{"compound": "H-terminated Si₀.₅Ge₀.₅(100)-(2×1) (one H per dimer atom) after adsorption of 6.5 O atoms/nm²", "system": "1.23 nm² slab cell", "method": "r²SCAN+rVV10", "remark": "a rebuilt layer, which a real surface needn't reach; one random arrangement of the alloy", "⟨q_Bader⟩ before modification, surface Si sites taking up 1 added O [e]": 0.65, "mean net atomic charge (Bader) after modification, surface Si with 1 added O neighbors [e]": 1.50}
{"compound": "aqueous conversion of [MoO(HPO4)(H2O)4] (distorted octahedral, singlet, ligand bound by 1 phosphoryl O, protonated at phosphoryl O) to [Mo(H2PO4)(OH)3(H2O)2] (octahedral, triplet, ligand bound by 1 phosphoryl O, protonated at phosphoryl O ×2)", "system": "balanced by liquid water; ligand, in any protonation state: phosphate", "method": "r²SCAN-D4/SMD//B3LYP-D4 with no outer waters", "remark": "not checked against measurements", "standard Gibbs energy change (ΔG°, 25 °C) [kJ/mol]": -40.7}
{"compound": "reaction Al(C2H5)2(dmap)* → Al(C2H5)(dmap)* + C2H5* on Al-terminated Ni2Al3(10-11)", "system": "dmap: 1-dimethylamino-2-propoxide", "method": "r²SCAN+rVV10//rev-vdW-DF2", "remark": "the same calculation in rev-vdW-DF2 missed its lab check; no saddle was found on the path", "activation energy along the proposed path, from the adsorbed reactant [eV]": 0.40, "E_max of the proposed path vs. gas-phase reactant [eV]": -1.66}
{"compound": "zinc-blende-type Al₀.₇₅Sc₀.₂₅N alloyed with Mg and Si at cation fractions of 4.17% and 4.17%, respectively", "system": "fully relaxed Al₃₂Sc₁₂Si₂Mg₂N₄₈ supercell, one special quasi-random structure", "method": "DFT-r2SCAN", "remark": "not checked against measurements", "energy referenced to the wurtzite polymorph [meV per formula unit]": 111.0}
{"compound": "single cobalt atom on the (110) face of vanadium", "method": "RPBE", "remark": "the same calculation in r2SCAN+rVV10 missed its lab check on barriers; functionals disagree on its spin; the slab's magnetism may be an artefact", "adatom migration barrier for hopping in the most favourable direction [eV]": 0.337}
{"compound": "baddeleyite-type hafnium(IV) oxide", "system": "aluminum–tantalum complex (Al_{Hf}–Ta_{Hf}), charge 0, atom: O with 1 Al at 2.02 Å, 1 Ta at 2.05 Å and 1 Hf at 2.13 Å, 2.0 Å from the defect", "method": "PBEsol ΔSCF on r²SCAN geometries", "remark": "such values missed their lab check", "O 1s BE shift referenced to the same crystallographic site in the pristine host [eV]": 0.02, "O 1s core-level shift with respect to the site-averaged pristine bulk value [eV]": -0.21}
{"compound": "Ta₅N₆", "space_group": "P6₃/mcm", "system": "indium atom occupying a nitrogen lattice site (In_{N})", "method": "DFT-r2SCAN", "remark": "not checked against measurements; the ideal crystal is unstable in this method", "E_sol(In) vs. bulk In and N₂ [eV]": 5.77}
{"compound": "monoclinic zirconium(IV) oxide", "space_group": "P2₁/c", "system": "tellurium atom occupying an oxygen lattice site (Te_{O}), charge +1, spin 1/2, on the O site with 3 Zr at a mean 2.09 Å, about C1 symmetry, nucleus: O with 3 Zr at 2.07 to 2.22 Å, 3.03 Å from the atom with the most spin", "method": "DFT-HSE06", "remark": "this charge is never the stable one", "isotropic hyperfine parameter a for ¹⁷O [MHz]": -6.63, "¹⁷O anisotropic hfi parameter (A∥ − a)/2 [MHz]": -2.81, "¹⁷O CQ [MHz]": 1.43, "asymmetry parameter η": 0.09, "local spin population from Voronoi analysis [electrons]": 0.021, "Ns↑ − Ns↓ in the atom's PAW sphere [electrons]": 0.001}
{"compound": "amorphous phase of In-Ga-Zn-O with 1:3:6 cation stoichiometry", "system": "hydroxyl's O at interstitial H (charge +1)", "method": "r²SCAN with a full core hole", "remark": "such values missed their lab check; a learned potential made the glass; some sites aren't minima in HSE06; some sites include a lasting rearrangement of the glass", "spread (1 s.d.) of the shift in the centre of gravity of the O K-edge absorption among 31 sites [eV]": 0.22, "change in centroid energy of an atom's O K-edge absorption on introducing the defect, averaged over the 7 sites with a first coordination shell of 1 Ga and 1 Zn [eV]": 0.93, "change in centroid energy of an atom's O K-edge absorption on introducing the defect, averaged over the 3 sites with a first coordination shell of 1 Ga and 2 Zn [eV]": 0.71, "change in centroid energy of an atom's O K-edge absorption on introducing the defect, averaged over the 3 sites with a first coordination shell of 1 In and 1 Zn [eV]": 0.92, "change in centroid energy of an atom's O K-edge absorption on introducing the defect, averaged over the 6 sites with a first coordination shell of 1 In and 2 Zn [eV]": 1.00, "shift of the O K-edge absorption centroid relative to the same atom without the defect, mean over the 8 sites bonded to 3 Zn [eV]": 0.89}
{"compound": "Sr-doped, O-deficient Pca2_1 ZrO₂ with Sr on 3.12% of cation sites and O vacancies on 1.56% (charge-compensating) plus 3.12% (uncompensated) of the O sites", "system": "σ = 0, Zr₃₁SrO₆₁ SQS (one configuration), monodomain, direction 1 = longest axis, direction 3 = +P defined from the fluorite structure", "method": "DFT (LDA)", "remark": "not checked against measurements", "elastic constant C11 [GPa]": 363, "elastic constant C22 [GPa]": 356, "elastic constant C33 [GPa]": 339, "elastic constant C23 [GPa]": 124, "elastic constant C13 [GPa]": 129, "elastic constant C12 [GPa]": 155}
{"compound": "cobalt metal (Co)", "space_group": "Fm3̄m", "system": "adsorbed atomic N on the (111) surface, vicinal (332) face without reconstruction, 11.3 Å terraces separated by close-packed B ledges (triangular microfacets), one nitrogen atom per 7.3 Å of ledge, N occupying an hcp hollow at the ledge and bonding to 1 ledge and 2 terrace Co", "method": "DFT-PBEsol", "vertical distance above the unrelaxed step edge [Å]": 0.93, "lateral position relative to the bulk-terminated step edge (lower-terrace side positive) [Å]": -1.36, "minimum N-Co distance [Å]": 1.74}
{"compound": "Ge(100)-(2×1), with one SH and one H on each dimer, and every SH on the same side of the row", "system": "etch step (*Ge)2(*GeH)Ge(SH) + HF(g) → (*Ge)2GeF(SH) + *GeH2 (HF breaking the Ge-Ge dimer bond), at a site where one Ge atom starts bonded to S at 2.26, Ge at 2.45, Ge at 2.46, Ge at 2.50 Å, 1.28 nm² cell", "method": "HSE06-D3(BJ)//r²SCAN+rVV10 with a ωB97M-V cluster correction", "remark": "not checked against measurements", "adsorption energy before reaction (negative if bound) [eV]": -0.41, "ΔE from the separated reactants to the product [eV]": -0.43}
{"compound": "reactant complex of the gas-phase protolysis Ir(CH2CHCHCH2)Cp + HCl → Ir(CH2CHCHCH2)Cl + CpH", "system": "multiplicity = 1", "method": "r²SCAN-D4//ωB97X-D3(BJ)", "remark": "not checked against measurements", "H − H(separated reactants) at 298 K [kJ/mol]": -36.6}
{"compound": "hydroxylated anatase TiO₂ (001) facet with 4.7 singly coordinated OH groups per nm²", "system": "Cl atom (bonded to Si; one of 2 alike) of intact adsorbed SiCl4, coverage 0.78 × 10¹⁴ cm⁻²", "method": "PBEsol ΔSCF on r²SCAN+rVV10 geometries", "remark": "not checked against measurements; the real surface's full reconstruction is left out", "Cl 2p3/2 core-level shift (CLS) from the line of Cl bound to Si in gas-phase SiCl₄ [eV]": -1.70}
{"compound": "first transition state in the aqueous cleavage of the Si-O bond of Si(OH)-O at a corner of the cage Si4O6, whose other corners bear H (a cluster model of SiO2) by water (helped by H3PO4)", "system": "3 further explicit waters, etchant at 1 mol/L, associative path; at this point: Si-O forms", "method": "B3LYP-D4/C-PCM", "Si-O bond distance (bond to the leaving group) [Å]": 1.669, "absolute value of the imaginary frequency [1/cm]": 92, "forming Si–O bond distance [Å]": 2.473, "entering group–reaction centre–leaving group angle [°]": 80}
{"compound": "bare NiSi(010), in the setting Pnma, whose b is the shortest axis", "system": "C atom (bonded to 2 H, N and C; one of 2 alike) of intact adsorbed SiH3(NEt2), coverage 0.89 per nm²", "method": "PBEsol ΔSCF on r²SCAN+rVV10 geometries", "remark": "its lab check passed, but had no case like this; the thin slab distorts; the surface is metastable, as it has a lower form", "C 1s binding energy (referenced to the Fermi level, calibrated to one measured line) [eV]": 285.92}
{"compound": "ordered Hf₀.₅Zr₀.₅O₂", "space_group": "Pc", "system": "silicon–oxygen complex (Si_{Hf}–Oᵢ), polar orthorhombic phase, Hf and Zr in alternate (001) planes, charge +1, spin 1/2, about C1 symmetry, nucleus: O with 1 O at 1.31 Å and 1 Si at 1.83 Å, part of the defect and with the most spin", "method": "DFT-HSE06", "remark": "this charge is never the stable one", "¹⁷O principal hyperfine coupling constant (smallest in magnitude) [MHz]": 46.6, "principal component of A(¹⁷O) with the second-largest magnitude [MHz]": 49.8, "¹⁷O principal hyperfine coupling constant (largest in magnitude) [MHz]": -256, "core-polarisation term of the isotropic ¹⁷O HFCC [MHz]": 84.8}
{"compound": "amorphous phase of In-Ga-Zn-O with 10:1:1 cation stoichiometry", "system": "O atom (bonded to 3 In; 3.05 Å from the defect) at interstitial H (charge +1; as a hydroxyl; nearest metals In at 2.8 Å, In at 2.9 Å, In at 2.9 Å, In at 3.0 Å and In at 3.0 Å)", "method": "HSE06 on r²SCAN geometries", "remark": "such values missed their lab check; a learned potential made the glass; includes a lasting rearrangement of the glass", "NQCC C_Q for ¹⁷O [MHz]": 5.36}
{"compound": "hydroxyl-covered α-Al₂O₃(0001) surface bearing 15.3 bridging OH groups nm⁻²", "system": "reaction Fe(CO)5 → Fe(CO)4* + CO (neutral ligand's displacement), in-plane supercell area 1.37 nm²", "method": "r²SCAN+rVV10", "remark": "not checked against measurements", "adsorption energy before reaction (negative if bound) [eV]": -0.58, "ΔE_rxn from the separated reactants to the separated products [eV]": 0.68, "energy change from separated reactants to products still adsorbed on the surface [eV]": 0.44, "desorption energy of the volatile product [eV]": 0.24}
{"compound": "adlayer of vtms on Al/Cu-terminated η2-CuAl(001) (axes b < c < a)", "system": "1.23 nm² cell, vtms: vinyltrimethylsilane, SiC5H12", "method": "rev-vdW-DF2", "remark": "the surface itself rearranges; a forced packing, past saturation", "Φ at 4.1 adsorbates per nm² [eV]": 4.40, "average QTAIM (Bader) charge per adsorbate at 4.1 nm⁻² [e]": -1.21}
{"compound": "ditantalum silicide (Ta₂Si)", "space_group": "I4/mcm", "system": "free-standing 0.48 nm diameter [110] nanowire, modeled as a periodic Ta₆Si₄ cell of 10 atoms", "method": "DFT-r2SCAN", "remark": "magnetic here, unlike the bulk, perhaps spuriously; another spin state competes", "maximum atomic magnetic moment [Bohr magnetons]": 0.25, "lowest signed atom-resolved magnetic moment (positive along the largest moment) [Bohr magnetons]": -0.17, "net total of the atom-resolved magnetic moments (10-atom cell) [Bohr magnetons]": 0.19}
{"compound": "CH₃O* → CH₃* + O* on the Si/Ti-terminated C54-TiSi₂(131) surface (lattice parameters a < b < c)", "method": "rev-vdW-DF2", "remark": "this method missed its lab check", "forward activation barrier from the adsorbed reactant [eV]": 1.42}
{"compound": "argutite (germanium(IV) oxide)", "system": "palladium atom occupying a germanium lattice site (Pd_{Ge}), spin state with total moment 0 μB for defect charge 0 and 1 μB for defect charge -1", "method": "HISS", "configuration coordinate displacement ΔQ for the 0/-1 transition [amu^½ Å]": 1.26, "ΔR_max between charge states 0 and -1 [Å]": 0.14}
{"compound": "amorphous indium-zinc oxide (1:2 In:Zn)", "system": "11 non-hydroxyl O atoms (those within 4 Å of the defect) at interstitial H (charge -1; as a hydroxyl; nearest metals In at 2.5 Å, In at 2.6 Å, In at 2.8 Å, In at 2.9 Å and In at 3.3 Å)", "method": "DFT-r2SCAN", "remark": "not checked against measurements; a learned potential made the glass; metals trap two of the electrons, and in HSE06 such forms are almost never as stable as charge +1; includes a lasting rearrangement of the glass; without the cell's charged background, about 0.2 eV higher per unit of positive charge", "mean initial-state chemical shift in O 1s binding energy with respect to the same sites in the defect-free host [eV]": 0.07}
{"compound": "beta-Ga2O3", "space_group": "C2/m", "system": "Li on Ga's site next to Sn on Ga's site, charge +1, spin 1, on the Ga site with 4 O at a mean 1.84 Å and the Ga site with 6 O at a mean 2.00 Å, about Cs symmetry, nucleus: Sn with 6 O at 2.01 to 2.12 Å, part of the defect, 4.49 Å from the atom with the most spin", "method": "PBEsol on HSE06 geometries", "remark": "the isotropic part lacks core polarization", "a_iso(¹¹⁹Sn) [MHz]": 5.25, "A_dip(¹¹⁹Sn) (A∥ = A_iso + 2A_dip) [MHz]": -0.14}
{"compound": "ZB indium monophosphide", "system": "beryllium–silicon complex (Be_{In}–Si_{In}), net charge 0 e", "method": "DFT-r2SCAN", "remark": "such values missed their lab check, which had only other elements; one k-point can split like atoms by about 0.3 eV", "ΔEB(P 2p) w.r.t. perfect bulk (initial-state approx., 1 atom, 1.2 Å from defect center) [eV]": 0.27, "initial-state ΔEB(P 2p) w.r.t. perfect crystal (avg. of 2 atoms at r = 3.1 Å from defect center, lower-valued of 2 site types at this r) [eV]": -0.21, "average initial-state P 2p core-level shift (CLS, binding-energy scale) from pristine bulk for 2 atoms in the shell 3.1 Å from the defect center, higher in value of the shell's 2 environments [eV]": 0.40, "ΔEB(In 3d) relative to the perfect crystal (initial state, mean of 4 atoms 3.5 Å from the defect centre) [eV]": 0.10, "initial-state P 2p BE shift vs. pristine bulk (one atom at 4.1 Å from the defect center, lower-valued of 2 distinct environments there) [eV]": -0.19, "initial-state P 2p core-level binding energy shift relative to the pristine crystal for an atom 4.1 Å from the defect center (higher value of 2 inequivalent site types at that distance) [eV]": 0.47}
{"compound": "amorphous indium-zinc oxide (1:5 In:Zn)", "system": "In atom (bonded to 5 O; 3.51 Å from the defect) at an O vacancy (charge +2; the missing O was bonded to 2 In and 2 Zn; nearest metals In at 2.4 Å, In at 2.5 Å, Zn at 2.6 Å, Zn at 2.6 Å and Zn at 3.4 Å)", "method": "DFT-r2SCAN", "remark": "not checked against measurements; a learned potential made the glass; without the cell's charged background, about 0.2 eV higher per unit of positive charge; with the core hole its sign may differ", "initial-state In 1s core-level binding energy shift relative to the In average in the defect-free film [eV]": 0.15, "initial-state contribution to the In 1s binding energy shift, referenced to the same atom with no defect present [eV]": -0.10}
{"compound": "amorphous In-Ga-Zn oxide (In:Ga:Zn = 3:2:1)", "system": "O atom (bonded to 3 In and 1 Ga at 1.91 to 2.45 Å), defect-free, quenched sample 7", "method": "HSE06 on r²SCAN geometries", "remark": "such values missed their lab check; a learned potential made the glass; the sign means little, as η is near 1", "NQCC C_Q for ¹⁷O [MHz]": -4.16}
{"compound": "α-AlF3(01-12) at its sixfold site", "system": "reaction Al* + 3 F* + CO(g) → Al vacancy + AlF3(CO)(g) at a top Al atom (originally bonded to 6 F), 1.92 nm² cell", "method": "ωB97M-V//r²SCAN+rVV10", "remark": "not checked against measurements", "overall ΔE per removed atom [eV]": 4.90}
{"compound": "Si-H bond oxidation by CH3CO3H with HF in aqueous solution, SiH₂(GeH₃)-H cluster model of SiGe", "system": "+3 explicit H2O, [etchant] = 1 mol/L, preassociated, alternative to the lowest path, single-step oxidation", "method": "PBE0-D3(BJ)/SMD//B3LYP-D4", "remark": "this method missed its lab check", "overall free-energy barrier ΔG‡ (25 °C, largest climb from the reactants or any earlier minimum) [kJ/mol]": 114.1}
{"compound": "sinoite (disilicon dinitride oxide)", "system": "vanadium atom occupying a silicon lattice site, charge 0, spin 1/2, about C1 symmetry, nucleus: Si with 1 O at 1.62 Å and 3 N at 1.70 to 1.73 Å, 3.01 Å from the atom with the most spin", "method": "PBEsol on HSE06 geometries", "remark": "the isotropic part lacks core polarization", "²⁹Si isotropic hyperfine coupling constant [MHz]": -14.8, "²⁹Si anisotropic HFCC A_aniso (A∥ = A_iso + 2A_aniso) [MHz]": -1.49}
{"compound": "amorphous Ga-Zn oxide (Ga:Zn = 2:1)", "system": "O atom (bonded to 2 Ga and 1 Zn at 1.84 to 1.90 Å), defect-free, quenched sample 4", "method": "DFT-r2SCAN", "remark": "such values missed their lab check; a learned potential made the glass", "NQCC C_Q for ¹⁷O [MHz]": 4.00, "electric field gradient asymmetry parameter": 0.08}